DFT results

Calculations on a (001) slab of Tl2ZrBr6 (about 12 Å thick (on the ordered crystal's own axes), with I for the outermost Br) with N12-SX yield an IP of 6.8 eV. With LAK, we obtain for the (010) surface of ZrTiO4 (P2/c) (10.2 Å film) an IP of 8.4 eV. Calculations on a 2D sheet of Th2S2SeH2 with rMS-RPBEl yield an IP of 7.2 eV. Calculations on a (100)-oriented surface of Sr2ZnPAs (P21/m, monoclinic) (14.1 Å film) with HSE06 yield an IP of 3.4 eV. With PBEsol, we obtain for a (11-20)-oriented surface of lanthanum lutetium oxide (P3m1, trigonal) (3.7 Å film) an IP of 4.5 eV. Calculations on a (100)-oriented surface of ordered RbCl0.8I0.2 (C2/m, monoclinic) (13.7 Å film) with PBEsol yield an IP of 4.4 eV. With HSE12s, we obtain for the (11-20) surface of ZnIn4P4S (R3m) (8.2 Å film) an IP of 5.7 eV. Calculations on a (001)-oriented surface of CaMgGe (Pnma, orthorhombic) (12.4 Å film) with r2SCAN+rVV10 yield an IP of 2.6 eV.